Simulation summary

Q: What does r2SCAN give for LaSc3Ag4 (P4/mmm)?
A: The number of 4d electrons per silver atom in filled states is 9.7 and the E_F-referenced center of mass of the occupied Ag 4d partial DOS is -5.26 eV.

Q: What does r2SCAN+rVV10 give for ZrSe2S (P21/m)?
A: The pressure derivative of the band gap is -111 meV/GPa, the computed volume deformation potential of the band gap a_V is 3.99 eV, the computed rate of change of the minimum vertical gap with the natural logarithm of volume is 1.52 eV and the K is 36.1 GPa.

Task: estimate the r2SCAN result for La2Co2Sn2C (C2/m).
Answer: number of 5d electrons per lanthanum atom in filled states 2.1, E_F-referenced center of mass of the occupied La 5d partial DOS -2.45 eV, number of 4f electrons per lanthanum atom in filled states 0.2, E_F-referenced center of mass of the occupied La 4f partial DOS -1.78 eV, number of 3d electrons per cobalt atom in filled states 7.9 and E_F-referenced center of mass of the occupied Co 3d partial DOS -1.82 eV

Q: What does r2SCAN give for AgInSiS4 (I-4)?
A: The effective mass of electrons in the (001) plane is 0.27 m_0 and the effective electron mass in the c direction is 0.37 m_0.